| Compound | Case | Method | Remark | D_0 [eV] |
|---|---|---|---|---|
| gas-phase dissociation Sn(OtBu)4 → Sn(OtBu)3 + OtBu | - | r²SCAN-D4//ωB97X-D3(BJ) | not checked against measurements | 3.05 |
| gas-phase dissociation GaH3(NCMe) → GaH3 + MeCN | NCMe: acetonitrile | B2GP-PLYP-D3(BJ)//ωB97X-D3(BJ) | not checked against measurements | 0.61 |